Simulation summary

orthorhombic At2H4Li3Na3 (space group #21); PBEsol; enthalpy of formation -0.56 eV atom⁻¹
cubic Ba2LuO6P (space group #225); DD-r2SCANH; calculated Eg (direct) 7.238 eV
monoclinic Mg4S4SeTeZn2 (space group #8), +1.5% shear strain between [001] and [010]; mBJ; calculated energy band gap 3.86 eV
monoclinic CaNb2O6 (space group #12), -0.5% biaxial strain in the (001) plane; HSEsol; calculated energy band gap 5.34 eV